{"formula": "aluminum nitride", "case": "Ti-Ge pair (Ti(Al)–Ge(Al)), q = +1, S = 1/2, approximate Cs symmetry", "xc": "r2SCAN on HSE06 geometries", "total spin population on the Al atoms [electrons]": 0.05, "total spin population on the Ge atoms [electrons]": 0.02, "total spin population on the N atoms [electrons]": 0.09, "total spin population on the Ti atoms [electrons]": 0.84}